First-principles data

Within HSEsol, Au2CuAl (P4/mmm) is found to have a calculated band gap of 0.0 eV.
CuHg2AlTe4 (I-42m) was studied in LDA, where its elastic constant C13 equals 52.62 GPa, its elastic constant C33 equals 76.62 GPa, its elastic constant C44 equals 23.52 GPa, its Poisson's ratio (Hill average) equals 0.359, its longitudinal speed of sound in a polycrystal equals 3.496 km/s and its transverse speed of sound in a polycrystal equals 1.641 km/s.
CrHfAs2 (P-3m1) (+2% biaxial strain in (0001), no Poisson relaxation) was studied in r2SCAN+SOC, where its net magnetic moment equals 0.0 μB/atom.
AgCu2PS4 (Pmn21) (+0.8% uniaxial strain parallel to [010]) was studied in r2SCAN, where its calculated band gap equals 1.5 eV.